With HSE12, we obtain for Mo2FePt9 [P4/mmm, #123] a magnetic moment of 0.8 μB per atom. Calculations on La2BiAsO4Te2 [Amm2, #38] with GGA-PBEsol yield a formation energy of -1.9 eV per atom.